Within HSE06 hybrid DFT, rhombohedral KBrO3 (#160) is found to have a computed band gap of 5.19 eV.
Within r²SCAN+D4, orthorhombic BiO(IO3) (#29) is found to have a density of 7.47 g/cm³ and an energy above competing phases of -41 meV/atom.
Within HSE06 hybrid DFT, SmLuO3 (Pnma) (remark: 4f levels left out) is found to have a computed least direct gap of 6.17 eV and a computed band gap with spin-orbit coupling of 6.04 eV.
Ag4TeS5 (I4/m) was studied in r²SCAN+rVV10, where its net moment equals 0.00 μB per atom.
Within Boltzmann equation in r²SCAN, RbCaSb (P4/nmm) is found to have a share of the lattice thermal conductivity that is tunnelling between modes at 300 K by the Boltzmann equation in r2SCAN of 4.02 %, a ratio of the best direction's lattice thermal conductivity to the worst's at 300 K by the Boltzmann equation in r2SCAN of 1.82, a lattice thermal conductivity in r2SCAN at 300 K in the worst direction of 0.93 W/(m K), a mean width of the phonons, as a share of their frequency, at 300 K by the Boltzmann equation in r2SCAN of 3.00 % and a mean lattice thermal conductivity at 300 K by the Boltzmann equation in r2SCAN of 1.44 W/(m K).
Within r²SCAN+U+rVV10, orthorhombic LiMo2O4 (#74) is found to have a volume of 11.7 Å³ per atom.
Within HSE06 with spin-orbit coupling where it matters, averaged at 300 K, over all directions, ZnAlPSe (Pmm2) is found to have a mean hole mass in HSE06 of 0.48 mₑ.
Within HSE06 hybrid DFT, tetragonal Tb2PbTe (#141) is found to have an energy of formation of -1.19 eV per atom.